monoclinic HfO2 [P21/c], W on Hf's site next to Y on Hf's site, charge -1, spin 1, about C1 symmetry, nucleus: Hf with 7 O at 2.04 to 2.23 Å, 3.4 Å from the atom with the most spin
functional: PBEsol on HSE06 geometries
N↑ − N↓ in the atom's Voronoi cell: 0.008 electrons